Stillinger-Weber (force field) gives Cd6S5Se (P31m) a lowest zone-centre optic mode frequency (negative when imaginary) of 91.74 cm⁻¹. SevenNet-0 (machine-learned potential) predicts that Mg2BaAs2O8 (R-3) has a lowest zone-centre optic mode frequency (negative when imaginary) of 63.85 cm⁻¹. SevenNet-0 (machine-learned potential) predicts that Sc5Ga3N7P (P3m1) has a lowest zone-centre optic mode frequency (negative when imaginary) of 40.73 cm⁻¹. HSE12 gives MgCu4Zr (F-43m) a lowest zone-centre optic mode frequency (negative when imaginary) of 107.2 cm⁻¹.